We ran MACE-MPA-0 (machine-learned potential) on Ca₃RuO₆ (C2/m) and found that its modulus of rigidity (Hill average) is 39.16 GPa, its E_Hill is 104.9 GPa, its Poisson's ratio (Voigt–Reuss–Hill average) is 0.339, its polycrystalline longitudinal elastic wave velocity vl is 6.399 km s⁻¹, its polycrystalline transverse sound velocity is 3.157 km s⁻¹ and its Debye temperature derived from elastic moduli is 444.1 K.
We ran GGA-PBEsol on HgMg₃S₃Te (R3m) (on the lattice of HgCd3S3Te) and found that its modulus of rigidity (Hill average) is 16.30 GPa, its E_Hill is 42.85 GPa, its elastic stiffness coefficient c11 is 65.90 GPa, its elastic stiffness coefficient c12 is 27.49 GPa, its elastic stiffness coefficient c13 is 22.73 GPa and its elastic stiffness coefficient c33 is 69.13 GPa.
We ran SevenNet-l3i5 (machine-learned potential) on Mg₄SSe₂Te (C222) (C222 order) and found that its modulus of rigidity (Hill average) is 16.26 GPa, its E_Hill is 43.12 GPa, its maximum zone-centre vibrational frequency of the computational cell is 335.6 cm-1, its relative energy E_rel (reference: P4̄m2 ordering) is -1.534 meV per atom, its Poisson's ratio (Voigt–Reuss–Hill average) is 0.326 and its polycrystalline longitudinal elastic wave velocity vl is 4.487 km s⁻¹.
We ran SevenNet-l3i5 (machine-learned potential) on Os₂BC (P6̄m2) and found that its modulus of rigidity (Hill average) is 98.28 GPa, its E_Hill is 270.9 GPa, its elastic stiffness coefficient c11 is 467.6 GPa, its elastic stiffness coefficient c12 is 288.1 GPa, its elastic stiffness coefficient c13 is 304.9 GPa and its elastic stiffness coefficient c33 is 668.6 GPa.
When Ti4CrFe3 (P4/mmm) is calculated with PET-OMat-S (machine-learned potential), the modulus of rigidity (Hill average) is 81.71 GPa, the E_Hill is 209.7 GPa, the elastic stiffness coefficient c11 is 304.8 GPa, the elastic stiffness coefficient c12 is 94.00 GPa, the elastic stiffness coefficient c13 is 88.53 GPa and the elastic stiffness coefficient c33 is 299.1 GPa.
When platinum (Pt) (Fm3̄m) is calculated with SevenNet-l3i5 (machine-learned potential), the modulus of rigidity (Hill average) is 56.77 GPa, the E_Hill is 158.2 GPa, the elastic stiffness coefficient c11 is 295.2 GPa, the elastic stiffness coefficient c12 is 224.1 GPa, the elastic stiffness coefficient c44 is 77.67 GPa and the Poisson's ratio (Voigt–Reuss–Hill average) is 0.394. Measurements on Pt (Fm-3m) find a shear modulus of 61 GPa (fcc), a Young's modulus of 171 GPa (fcc, 293 K, static), a C11 of 346.7 GPa (fcc, 298 K), a C12 of 250.7 GPa (fcc, 298 K), a C44 of 76.5 GPa (single crystal, 300 K) and a Poisson's ratio of 0.39 (298 K, annealed).
When NbV₅C₃ (P31m) is calculated with PET-OMAD-S (machine-learned potential), the modulus of rigidity (Hill average) is 85.58 GPa, the E_Hill is 226.2 GPa, the elastic stiffness coefficient c11 is 407.9 GPa, the elastic stiffness coefficient c12 is 114.3 GPa, the elastic stiffness coefficient c13 is 115.9 GPa and the elastic stiffness coefficient c33 is 390.0 GPa.
We ran PET-MAD-S 1.6+D3(BJ) (machine-learned potential) on KBaSb (F-43m) and found that its modulus of rigidity (Hill average) is 11.10 GPa, its E_Hill is 28.27 GPa, its elastic stiffness coefficient c11 is 39.56 GPa, its elastic stiffness coefficient c12 is 11.44 GPa, its elastic stiffness coefficient c44 is 9.47 GPa and its Poisson's ratio (Voigt–Reuss–Hill average) is 0.274.
We ran r2SCAN meta-GGA on Ag₈Pb (I4/mmm) and found that its modulus of rigidity (Hill average) is 23.11 GPa, its E_Hill is 63.82 GPa, its elastic stiffness coefficient c11 is 122.9 GPa, its elastic stiffness coefficient c12 is 62.33 GPa, its elastic stiffness coefficient c13 is 80.34 GPa and its elastic stiffness coefficient c33 is 110.2 GPa.
When Sr₂SeI₂ (R3̄m) (on the lattice of Sr2TeI2) is calculated with DFT-LDA, the modulus of rigidity (Hill average) is 7.94 GPa, the E_Hill is 18.92 GPa, the elastic stiffness coefficient c11 is 34.04 GPa, the elastic stiffness coefficient c12 is 5.93 GPa and the elastic stiffness coefficient c13 is 4.00 GPa.
We ran MACE-MPA-0 (machine-learned potential) on TiNbInC (P3̄m1) and found that its modulus of rigidity (Hill average) is 75.95 GPa, its E_Hill is 194.3 GPa, its elastic stiffness coefficient c11 is 256.4 GPa, its elastic stiffness coefficient c12 is 99.38 GPa, its elastic stiffness coefficient c13 is 88.57 GPa and its elastic stiffness coefficient c33 is 255.9 GPa.
We ran SevenNet-0+D3(BJ) (machine-learned potential) on Cd3Zn5S6Te2 (P3m1) and found that its modulus of rigidity (Hill average) is 14.29 GPa, its E_Hill is 39.79 GPa, its elastic stiffness coefficient c11 is 84.51 GPa, its elastic stiffness coefficient c12 is 53.95 GPa, its elastic stiffness coefficient c13 is 44.88 GPa and its elastic stiffness coefficient c33 is 99.02 GPa.
We ran MACE-MPA-0 (machine-learned potential) on Pt₂GeSi₂ (P6₃/mmc) and found that its modulus of rigidity (Hill average) is 41.04 GPa, its E_Hill is 113.2 GPa, its elastic stiffness coefficient c11 is 188.2 GPa, its elastic stiffness coefficient c12 is 135.7 GPa, its elastic stiffness coefficient c13 is 121.4 GPa and its elastic stiffness coefficient c33 is 290.6 GPa.
We ran EAM (force field) on Fe3Co3Pt4 (P3m1) and found that its modulus of rigidity (Hill average) is 54.52 GPa, its E_Hill is 149.9 GPa, its elastic stiffness coefficient c11 is 272.0 GPa, its elastic stiffness coefficient c12 is 189.4 GPa, its elastic stiffness coefficient c13 is 143.4 GPa and its elastic stiffness coefficient c33 is 301.3 GPa.
We ran SevenNet-0 (machine-learned potential) on Li2SnTe3 (Cc) and found that its modulus of rigidity (Hill average) is 6.45 GPa, its E_Hill is 17.24 GPa, its maximum zone-centre vibrational frequency of the computational cell is 275.6 cm-1, its relative energy E_rel (reference: Imm2 ordering) is 1.944 meV per atom, its Poisson's ratio (Voigt–Reuss–Hill average) is 0.337 and its polycrystalline longitudinal elastic wave velocity vl is 2.449 km s⁻¹.
When Cs₂PdH₆ (Fm3̄m) is calculated with PET-MAD-S 1.6 (machine-learned potential), the modulus of rigidity (Hill average) is 3.68 GPa, the E_Hill is 10.02 GPa, the elastic stiffness coefficient c11 is 18.48 GPa, the elastic stiffness coefficient c12 is 8.77 GPa, the elastic stiffness coefficient c44 is 3.05 GPa and the Poisson's ratio (Voigt–Reuss–Hill average) is 0.361.
We ran PET-MAD-S 1.6 (machine-learned potential) on Lu₂AuCu (Pmc2₁) and found that its modulus of rigidity (Hill average) is 31.73 GPa, its E_Hill is 84.79 GPa, its Poisson's ratio (Voigt–Reuss–Hill average) is 0.336, its polycrystalline longitudinal elastic wave velocity vl is 3.253 km s⁻¹, its polycrystalline transverse sound velocity is 1.617 km s⁻¹ and its Debye temperature derived from elastic moduli is 196.2 K.
We ran PET-MAD-S 1.6 (machine-learned potential) on BeHg5S4Te2 (P3m1) and found that its modulus of rigidity (Hill average) is 15.28 GPa, its E_Hill is 41.66 GPa, its elastic stiffness coefficient c11 is 68.01 GPa, its elastic stiffness coefficient c12 is 41.13 GPa, its elastic stiffness coefficient c13 is 35.87 GPa and its elastic stiffness coefficient c33 is 100.5 GPa.
We ran MACE-MPA-0 (machine-learned potential) on PtAg₄In (P6̄m2) and found that its modulus of rigidity (Hill average) is 16.98 GPa, its E_Hill is 47.97 GPa, its elastic stiffness coefficient c11 is 137.6 GPa, its elastic stiffness coefficient c12 is 98.47 GPa, its elastic stiffness coefficient c13 is 46.54 GPa and its elastic stiffness coefficient c33 is 165.9 GPa.
When H8Ni3P2O12 (P21/c) is calculated with GGA-PBEsol, the modulus of rigidity (Hill average) is 45.96 GPa, the E_Hill is 118.4 GPa, the maximum spin magnetic moment on a single atom is 1.619 μB, the Poisson's ratio (Voigt–Reuss–Hill average) is 0.288, the polycrystalline longitudinal elastic wave velocity vl is 6.554 km s⁻¹ and the polycrystalline transverse sound velocity is 3.576 km s⁻¹.
When dimanganese nitride (Mn₂N) (P3̄1m) is calculated with HSE06 hybrid DFT (remark: doubtful), the modulus of rigidity (Hill average) is 61.65 GPa, the E_Hill is 158.0 GPa, the elastic stiffness coefficient c11 is 208.0 GPa, the elastic stiffness coefficient c12 is 87.61 GPa, the elastic stiffness coefficient c13 is 62.05 GPa and the elastic stiffness coefficient c33 is 243.2 GPa.
We ran rev-vdW-DF2 on W₂SSe₃ (P3m1) and found that its modulus of rigidity (Hill average) is 39.52 GPa, its E_Hill is 94.87 GPa, its elastic stiffness coefficient c11 is 204.3 GPa, its elastic stiffness coefficient c12 is 41.32 GPa and its elastic stiffness coefficient c13 is 11.29 GPa.
When Ru3PtPdNi7 (Pmmm) is calculated with SevenNet-l3i5 (machine-learned potential), the modulus of rigidity (Hill average) is 75.58 GPa, the E_Hill is 204.6 GPa, the Poisson's ratio (Voigt–Reuss–Hill average) is 0.353, the polycrystalline longitudinal elastic wave velocity vl is 5.446 km s⁻¹, the polycrystalline transverse sound velocity is 2.594 km s⁻¹ and the Debye temperature derived from elastic moduli is 374.2 K.
We ran MACE-MPA-0 (machine-learned potential) on AgIn₃N₂Se₂ (P4̄m2) and found that its modulus of rigidity (Hill average) is 22.14 GPa, its E_Hill is 60.27 GPa, its elastic stiffness coefficient c11 is 113.5 GPa, its elastic stiffness coefficient c12 is 34.29 GPa, its elastic stiffness coefficient c13 is 62.55 GPa and its elastic stiffness coefficient c33 is 109.5 GPa.